Simulation summary

LAK on r²SCAN geometries predicts that a Zn atom (neighbours O at 1.88, 2.02 and 2.22 Å; H at 1.60 Å; nearest metal Zn at 2.92 Å; 1.6 Å from the defect) at interstitial H (charge -1; as H on metal; nearest metals Zn at 1.6 Å, Zn at 2.6 Å, Ga at 2.7 Å, Zn at 3.1 Å and In at 3.1 Å) in low-density amorphous InGaZnO₄ (5.24 g/cm³) (remark: such values missed their lab check; a learned potential made the glass; usually not the lowest form at this charge) has a ⁶⁷Zn quadrupole coupling constant (C_Q) of 32.0 MHz and an EFG tensor asymmetry of 0.64.